Simulation summary

When a (201)-oriented surface of tetragonal ScV4Pt5 [P4/m, no. 83] is calculated with DFT (PBEsol), the surface energy per unit area is 2.60 J m⁻².
We ran DFT (r2SCAN) on monoclinic Fe3ReO8 [C2, no. 5] and found that its largest site-resolved magnetic moment is 3.68 Bohr magnetons, its μ_0M_s is 0.00 T and its FM stabilisation energy against the most favourable competing order is -158 meV per magnetic atom.
When the (100) surface of BaSrRuNbO6 [F-43m] is calculated with DFT (r2SCAN), the surface energy per unit area is 1.25 J m⁻².
We ran DFT (r2SCAN) on VMo2 [C2/m] and found that its magnetic moment per atom is 0.00 μB/atom.
We ran DFT (r2SCAN) on monoclinic NaCaNi2Ti8N12 [C2/m, no. 12] and found that its mass per unit volume is 4.75 g/cm3, its formation energy with respect to competing phases is 54 meV/atom, its E_coh per atom is 5.90 eV per atom and its D(EF) is 0.17 per eV per atom.
When SrCoMnN2 [C2] is calculated with DFT (r2SCAN), the largest site-resolved magnetic moment is 2.56 Bohr magnetons and the μ_0M_s is 0.00 T.
We ran hybrid DFT (HSE06) on rhombohedral Fe6UO12 [R-3, no. 148] and found that its calculated band gap Eg is 3.17 eV.
When monoclinic Co4Ni [P2_1/m, no. 11] is calculated with DFT (r2SCAN), the largest site-resolved magnetic moment is 1.93 Bohr magnetons, the μ_0M_s is 1.71 T, the magnitude of the spin polarization at the Fermi level is 65 % and the FM stabilisation energy against the most favourable competing order is 113 meV per magnetic atom. When Ni0.2Co0.8 (alloy, hcp, P63/mmc) is measured, the saturation magnetisation is 1.635 T.